Computed values

At the r2SCAN on r2SCAN+rVV10 geometries level, a Mo atom (in ClMoO2; bonded to 2 O and Cl, and to O of the surface) of reacted MoO2Cl2 (split into ClMoO2 (on O and Y) and Cl (on Y)) on fluorinated bixbyite Y2O3(111) surface (3.1 bridging F/nm²) (coverage 0.52 per nm²) (remark: other products may be lower; less sure, as electrons probably drifted into a level that the hole pulls down) shows a Bader charge of Mo (with the core hole, counting its charge) of 2.19 e and an adsorbate's gain of Bader electrons with the core hole (which overstates the charge transfer) of 0.64.
At the r2SCAN molecular dynamics level, the recoil ejection of HCl from the surface of rearranged form of bare monoclinic HfO2(001), then modified (added HCl: 8.5 per nm²) (kick along the outward normal to the group HCl as a whole, which has no covalent bonds to the surface and whose Cl is outermost, 1.06 nm² cell at 0 K, one trajectory after a recoil of 0.1816 eV) shows a kinetic energy of the HCl along the normal (at 52.3 fs) of 0.16 eV and a kinetic energy of the HCl along the normal (at 110.8 fs) of 0.12 eV.
According to HSE06-D3(BJ)//r2SCAN+rVV10, the ligand transfer F* + NbCl5 → Cl* + NbFCl4, which hands Cl to a top Zr atom (originally bonded to 5 F and 3 O) on fluorinated monoclinic ZrO2(-111), with 18.0 F per nm² (1.33 nm² cell) (remark: r2SCAN+rVV10 missed its lab check on barriers; a higher saddle may lie on the way; other bonds change too; the product has a lower form; the starting site has a lower form; the surface is metastable, as it has a lower form) has an overall barrier (largest rise from any state to a later one, desorption included) of 1.84 eV.
At the RPBE//rev-vdW-DF2 level, the splitting of adsorbed SiF2I into adsorbed SiF2 and one iodine adatom on the silicon-terminated (210) face of HfSi (axis lengths b < c < a) (remark: not checked against measurements) shows a reaction energy (each species adsorbed separately) of -0.06 eV.